Calculated properties

We ran DFT-r2SCAN on La3Ir(100) in Pnma (7.3-Å-thick slab) and found that its specific surface energy is 0.94 J m-2. When α-VIr in Cmmm is calculated with DFT-r2SCAN, the DOS within ~0.2 eV of E_F is 0.503 states/eV per atom and the Fermi-surface average of v_F is 3.087 10⁵ m/s. When the neutral P_As defect (next to 5 Al and 1 Ga) in GaAl6P3As4 in P-1 (supercell of 28 atoms) is calculated with DFT-HSE06, the DOS within ~0.4 eV of E_F is 0.293 states/eV per atom. We ran PET-MAD-S 1.6+D3(BJ) (machine-learned potential) on Sr substituting for K (site 1 of 2) in K2PbZrSe4 in P2/m (1 in 8) and found that its energy of substitution is -0.64 eV. When a (001) film of Tm (about 8 Å thick, with Zr for the outermost Tm) is calculated with PBEsol+U (remark: doubtful), the magnetic moment is 0.84 μB per atom. We ran DFT-r2SCAN on the Zn_Fe defect in HfFeAl5 in P4/mmm (site fraction 1/4) and found that its energy of substitution is 1.14 eV. When a neutral H interstitial in Ta3W2 in I4/mmm (25-atom cell) is calculated with DFT-r2SCAN, the DOS within ~0.4 eV of E_F is 0.803 states/eV per atom. When Ru substituting for Nb in AlB2-type NbB2 in P6/mmm (25% Ru) is calculated with DFT-PBEsol, the DOS within ~0.4 eV of E_F is 0.330 states/eV per atom. When Ni2AgSi in P4/mmm is calculated with SevenNet-l3i5 (machine-learned potential), the wavenumber of the lowest-lying optical phonon at the Brillouin zone centre (negative if imaginary) is 93.59 cm^-1. When KAsF6 (potassium hexafluoroarsenate) in C2/m is calculated with DFT-PBEsol, the ΔH_f is -2.45 eV per atom. When LaIrAs2 in R-3m is calculated with r2SCAN+SOC (remark: doubtful: the gap is so narrow that the bands may be crossed or inverted), the calculated band gap is 0.02 eV. When CsCaMnCl6 in C2 is calculated with PBEsol+SOC, the magnetic moment is 0.44 μB per atom.